Simulation summary

## monoclinic Fr5Br2I3(1 1 0) slab (space group C2/m), slab thickness = 10.1 Å
HSE12 results
CBM depth below vacuum: 1.47 eV